Formula; Space group; Method; Result; experiment
RbNdSnBr6; P312; r²SCAN+rVV10 shifted to the HSE06 gap; "n(0) 1.90; clamped-ion dielectric permittivity ε(∞) 3.63; optical constant n at 589 nm 1.98; optical anisotropy Δn in the long-wavelength limit 0.053; birefringence (λ = 589 nm) 0.071; Abbe value 16"; -
In2PaVO8; Cmmm; r²SCAN shifted to the HSE06 gap; "n(0) 2.31; clamped-ion dielectric permittivity ε(∞) 5.34; optical constant n at 589 nm 2.46; optical anisotropy Δn in the long-wavelength limit 0.284; birefringence (λ = 589 nm) 0.351; Abbe value 10"; -
delafossite AgRhO2; R-3m; r²SCAN shifted to the HSE06 gap; "n(0) 2.82; clamped-ion dielectric permittivity ε(∞) 7.95; optical constant n at 589 nm 3.18; optical anisotropy Δn in the long-wavelength limit 0.007; birefringence (λ = 589 nm) 0.173; absorption threshold for vertical transitions at α = 1 μm⁻¹ 2.45 eV"; -
Ba2CeNpS6; P21/c; r²SCAN+rVV10 shifted to the HSE06 gap; "n(0) 2.47; clamped-ion dielectric permittivity ε(∞) 6.08; optical constant n at 589 nm 2.82; optical anisotropy Δn in the long-wavelength limit 0.016; birefringence (λ = 589 nm) 0.035; absorption threshold for vertical transitions at α = 1 μm⁻¹ 2.23 eV"; -
Li3BiMg2O6; C2/m; r²SCAN shifted to the HSE06 gap; "n(0) 1.89; clamped-ion dielectric permittivity ε(∞) 3.57; optical constant n at 589 nm 1.94; optical anisotropy Δn in the long-wavelength limit 0.060; birefringence (λ = 589 nm) 0.065; Abbe value 24"; -
ZnCoO(PO4); P-1; r²SCAN+U shifted to the HSE06 gap; "n(0) 1.98; clamped-ion dielectric permittivity ε(∞) 3.93; optical constant n at 589 nm 2.09; optical anisotropy Δn in the long-wavelength limit 0.393; birefringence (λ = 589 nm) 0.554; Abbe value 9.2"; -
KAc2AlO5; I4/mcm; r²SCAN shifted to the HSE06 gap; "n(0) 1.87; clamped-ion dielectric permittivity ε(∞) 3.50; optical constant n at 589 nm 1.90; optical anisotropy Δn in the long-wavelength limit 0.052; birefringence (λ = 589 nm) 0.057; Abbe value 46"; -
K2SnCl4 (potassium tetrachlorostannate(II)); Cmmm; r²SCAN+rVV10 shifted to the HSE06 gap; "n(0) 1.73; clamped-ion dielectric permittivity ε(∞) 3.01; optical constant n at 589 nm 1.78; optical anisotropy Δn in the long-wavelength limit 0.043; birefringence (λ = 589 nm) 0.047; Abbe value 20"; -
ZnCoTi(PO4)3; R3c; r²SCAN+U shifted to the HSE06 gap; "n(0) 1.86; clamped-ion dielectric permittivity ε(∞) 3.46; optical constant n at 589 nm 1.94; optical anisotropy Δn in the long-wavelength limit 0.006; birefringence (λ = 589 nm) 0.004; Abbe value 11"; -
FrAcPo2; R-3m; r²SCAN shifted to the HSE06 gap + SOC; "n(0) 2.60; clamped-ion dielectric permittivity ε(∞) 6.74; optical constant n at 589 nm 3.16; optical anisotropy Δn in the long-wavelength limit 0.115; birefringence (λ = 589 nm) 0.314; absorption threshold for vertical transitions at α = 1 μm⁻¹ 1.67 eV"; -
BaSr2Ti2O7; I4/mmm; r²SCAN shifted to the HSE06 gap; "n(0) 2.14; clamped-ion dielectric permittivity ε(∞) 4.60; optical constant n at 589 nm 2.22; optical anisotropy Δn in the long-wavelength limit 0.028; birefringence (λ = 589 nm) 0.031; Abbe value 21"; -
MgZnSe2; Cm; r²SCAN+rVV10 shifted to the HSE06 gap; "n(0) 2.27; clamped-ion dielectric permittivity ε(∞) 5.15; optical constant n at 589 nm 2.38; optical anisotropy Δn in the long-wavelength limit 0.014; birefringence (λ = 589 nm) 0.020; Abbe value 14"; -
C5H14N2O7Se2V; P21; r²SCAN+rVV10 shifted to the HSE06 gap; "n(0) 1.70; clamped-ion dielectric permittivity ε(∞) 2.90; optical constant n at 589 nm 1.72; optical anisotropy Δn in the long-wavelength limit 0.052; birefringence (λ = 589 nm) 0.054; Abbe value 46"; -
KTlUO4; I4mm; r²SCAN shifted to the HSE06 gap + SOC; "n(0) 2.02; clamped-ion dielectric permittivity ε(∞) 4.10; optical constant n at 589 nm 2.08; optical anisotropy Δn in the long-wavelength limit 0.044; birefringence (λ = 589 nm) 0.031; Abbe value 23"; -
LuMoO4; C2/c; r²SCAN+U shifted to the HSE06 gap; "n(0) 2.31; clamped-ion dielectric permittivity ε(∞) 5.32; optical constant n at 589 nm 2.42; optical anisotropy Δn in the long-wavelength limit 0.159; birefringence (λ = 589 nm) 0.182; absorption threshold for vertical transitions at α = 1 μm⁻¹ 2.25 eV"; -
CoVO4; C2/m; r²SCAN+U shifted to the HSE06 gap; "n(0) 2.51; clamped-ion dielectric permittivity ε(∞) 6.30; optical constant n at 589 nm 2.68; optical anisotropy Δn in the long-wavelength limit 0.181; birefringence (λ = 589 nm) 0.219; Abbe value 12"; -
As4S4 (tetraarsenic tetrasulfide); C2/c; r²SCAN+rVV10 shifted to the HSE06 gap; "n(0) 2.65; clamped-ion dielectric permittivity ε(∞) 7.04; optical constant n at 589 nm 2.90; optical anisotropy Δn in the long-wavelength limit 0.043; birefringence (λ = 589 nm) 0.064; absorption threshold for vertical transitions at α = 1 μm⁻¹ 2.60 eV"; As4S4 (realgar, P21/c): refractive index 2.6 (at 589 nm, single listed index), size of the birefringence 0.166 (at 589 nm)
Cs2Po; Fm-3m; r²SCAN shifted to the HSE06 gap + SOC; "n(0) 2.02; clamped-ion dielectric permittivity ε(∞) 4.07; optical constant n at 589 nm 2.37; absorption threshold for vertical transitions at α = 1 μm⁻¹ 2.11 eV; theoretical absorption onset energy minus bandgap 0.46 eV; absorption threshold for vertical transitions at α = 10 μm⁻¹ 2.75 eV"; -
RaMn2O4; P21/m; r²SCAN+U shifted to the HSE06 gap; "n(0) 2.04; clamped-ion dielectric permittivity ε(∞) 4.15; optical constant n at 589 nm 2.09; optical anisotropy Δn in the long-wavelength limit 0.246; birefringence (λ = 589 nm) 0.278; Abbe value 25"; -
FrPuO4; P4/mmm; r²SCAN shifted to the HSE06 gap; "n(0) 2.26; clamped-ion dielectric permittivity ε(∞) 5.09; optical constant n at 589 nm 2.49; optical anisotropy Δn in the long-wavelength limit 0.262; birefringence (λ = 589 nm) 0.515; absorption threshold for vertical transitions at α = 1 μm⁻¹ 2.70 eV"; -
LiCr2TiO6; P1; r²SCAN+U shifted to the HSE06 gap; "n(0) 2.50; clamped-ion dielectric permittivity ε(∞) 6.24; optical constant n at 589 nm 3.76; optical anisotropy Δn in the long-wavelength limit 0.475; birefringence (λ = 589 nm) 2.373; absorption threshold for vertical transitions at α = 1 μm⁻¹ 2.07 eV"; -
SrCuTaS4; P21/m; r²SCAN+rVV10 shifted to the HSE06 gap; "n(0) 2.37; clamped-ion dielectric permittivity ε(∞) 5.64; optical constant n at 589 nm 2.53; optical anisotropy Δn in the long-wavelength limit 0.277; birefringence (λ = 589 nm) 0.343; Abbe value 10"; -
CsBiZnF6; P-31c; r²SCAN shifted to the HSE06 gap; "n(0) 1.52; clamped-ion dielectric permittivity ε(∞) 2.32; optical constant n at 589 nm 1.54; optical anisotropy Δn in the long-wavelength limit 0.031; birefringence (λ = 589 nm) 0.033; Abbe value 44"; -
ThNCl (thorium nitride chloride); P4/nmm; r²SCAN shifted to the HSE06 gap; "n(0) 2.29; clamped-ion dielectric permittivity ε(∞) 5.25; optical constant n at 589 nm 2.36; optical anisotropy Δn in the long-wavelength limit 0.063; birefringence (λ = 589 nm) 0.069; Abbe value 27"; -
Ag2HgI4 (silver tetraiodomercurate); P-42m; r²SCAN+rVV10 shifted to the HSE06 gap; "n(0) 2.27; clamped-ion dielectric permittivity ε(∞) 5.13; optical constant n at 589 nm 2.57; optical anisotropy Δn in the long-wavelength limit 0.015; birefringence (λ = 589 nm) 0.014; absorption threshold for vertical transitions at α = 1 μm⁻¹ 2.05 eV"; -
CsAgAl2Br8; P-3; r²SCAN+rVV10 shifted to the HSE06 gap; "n(0) 1.82; clamped-ion dielectric permittivity ε(∞) 3.30; optical constant n at 589 nm 1.85; optical anisotropy Δn in the long-wavelength limit 0.007; birefringence (λ = 589 nm) 0.007; Abbe value 35"; -
C9H14O4S; P-1; r²SCAN+rVV10 shifted to the HSE06 gap; "n(0) 1.61; clamped-ion dielectric permittivity ε(∞) 2.60; optical constant n at 589 nm 1.63; optical anisotropy Δn in the long-wavelength limit 0.092; birefringence (λ = 589 nm) 0.098; Abbe value 64"; -
CsCrP2S7; C2; r²SCAN shifted to the HSE06 gap; "n(0) 2.19; clamped-ion dielectric permittivity ε(∞) 4.78; optical constant n at 589 nm 2.29; optical anisotropy Δn in the long-wavelength limit 0.189; birefringence (λ = 589 nm) 0.242; Abbe value 14"; -
Ba2LaInTe4; P2/m; r²SCAN+rVV10 shifted to the HSE06 gap; "n(0) 2.78; clamped-ion dielectric permittivity ε(∞) 7.74; optical constant n at 589 nm 3.18; optical anisotropy Δn in the long-wavelength limit 0.187; birefringence (λ = 589 nm) 0.217; absorption threshold for vertical transitions at α = 1 μm⁻¹ 1.63 eV"; -
Rb3Tl4Cl8; C2/m; r²SCAN+rVV10 shifted to the HSE06 gap; "n(0) 1.86; clamped-ion dielectric permittivity ε(∞) 3.47; optical constant n at 589 nm 1.86; optical anisotropy Δn in the long-wavelength limit 0.043; birefringence (λ = 589 nm) 0.111; absorption threshold for vertical transitions at α = 1 μm⁻¹ 1.02 eV"; -
GdWO4I; C2/m; r²SCAN shifted to the HSE06 gap; "n(0) 2.07; clamped-ion dielectric permittivity ε(∞) 4.28; optical constant n at 589 nm 2.15; optical anisotropy Δn in the long-wavelength limit 0.178; birefringence (λ = 589 nm) 0.222; absorption threshold for vertical transitions at α = 1 μm⁻¹ 2.56 eV"; -
NaCuF2; R-3m; r²SCAN shifted to the HSE06 gap; "n(0) 1.62; clamped-ion dielectric permittivity ε(∞) 2.64; optical constant n at 589 nm 1.66; optical anisotropy Δn in the long-wavelength limit 0.195; birefringence (λ = 589 nm) 0.229; Abbe value 24"; -